Computed values

Calculations on the etch step (*N)3Si(NH2) + HF(g) + H2O(g) → (*N)3SiF + H2O(g) + NH3(g) (HF replacing NH2, with H2O as the proton's relay) on amorphous Si3N4 surface terminated with 4.3 NH2 and 4.3 NH per nm² (at the silicon atom originally bound to nitrogen at 1.73, 1.73, 1.79 and 1.79 Å, with the 1.73 Å bond being cleaved, 1.16 nm² slab model) with HSE06-D3(BJ)//r²SCAN+rVV10 (remark: r2SCAN+rVV10 missed its lab check on barriers; a higher saddle may lie on the way; its edge-sharing tetrahedra may be unusually reactive; one patch of a glass that a learned potential made; one site of one small amorphous model; the saddle covers only a later part of the step; the saddle covers only part of the step; the surface is metastable, as it has a lower form) yield a reverse barrier from the adsorbed products of 1.56 eV.